Simulation summary

When the loss of H⁺ from [Sn(C6H5O7)(H2O)]⁻ to give [Sn(C6H4O7)(H2O)]²⁻ in aqueous solution (ligand, in any protonation state: citrate) is calculated with PBE0-D3(BJ)/SMD//B3LYP-D4 with no outer waters and a literature proton hydration energy (remark: the same calculation in ωB97M-V/SMD missed its lab check; the method's mean absolute error on like measurements is 4.1 log units), the pKa value at 25 °C is 10.1.

When (001)-oriented polar orthorhombic ZrO2 (space group Pca2_1) between short-circuited titanium-terminated TiN(111) electrodes (8 cation planes thick, rock-salt TiN strained to fit the film, abrupt single-domain model, polarization counted from cubic fluorite, with 1/2 O added for each outermost cation at its top interface, polarized away from the top interface) is calculated with LDA on r2SCAN+rVV10 geometries (remark: not checked against measurements; includes any change in the interface's reconstruction), the uncorrected oxygen incorporation energy at the stoichiometric interface with respect to O2 at 0 K is -5.86 eV per O added.